Simulation summary

## Ni2Al3 (space group P-3m1, trigonal), freestanding NW (wire axis ∥ [0001], D = 1.19 nm), wire stoichiometry Al24Ni16, 40 atoms in the 1D unit cell
DFT (r2SCAN) results
fraction of bulk bonds broken in the ideal cut (bond cutoff 2.91 Å): 20 %
fraction of undercoordinated atoms in the ideal bulk-cut structure: 60 %